DFT results

Calculations on NaAg2Cl3 (space group I4/mmm) with r2SCAN yield a computed electronic band gap of 1.95 eV.
With HSEsol, we obtain for the K2NiF4-type Ca$_2$SiO$_4$ (100) surface (space group I4/mmm) (slab thickness = 5.3 Å) a computed electronic band gap of 3.33 eV.
With HSEsol, we obtain for Cu2ZnSnS4 (space group I-42m) a computed electronic band gap of 1.29 eV.
Calculations on the CoAl$_2$TeO$_8$ (010) surface (space group Cmmm) (slab thickness = 9.5 Å) with HSE12s yield a computed electronic band gap of 0.93 eV.
Calculations on the ordered Sc$_{0.6}$Ga$_{0.2}$Al$_{0.2}$N (010) surface (space group Imm2) (slab thickness = 8.8 Å) with vdW-DF-cx yield a computed electronic band gap of 0.79 eV.
With HISS, we obtain for the HgGeSe (100) surface (space group Pmn2$_1$) (slab thickness = 9.7 Å) a computed electronic band gap of 0.82 eV.
With HSE06, we obtain for Fr2SbAs2 (space group C2/m) a computed electronic band gap of 0.93 eV.
Calculations on the FeSi$_2$ (110) surface (space group Fm-3m) (slab thickness = 9.4 Å) with PBEsol+DMFT yield a computed electronic band gap of 0.00 eV. Measurements on bulk FeSi2 (β, Cmce) find a band gap of 0.85 eV (direct, approximate).